Q: What does PBE+D3(BJ) give for zincblende zinc sulfide (remark: doubtful: it includes the strain energy of another functional's geometry)?
A: The energy difference ΔE with respect to the P63mc phase is -2.55 meV atom⁻¹.

Q: What does PBE+D3(BJ)+SOC give for tin disulfide (SnS2) [Fd-3m] (remark: doubtful: it includes the strain energy of another functional's geometry)?
A: The energy difference ΔE with respect to the P63mc phase is 4.33 meV atom⁻¹.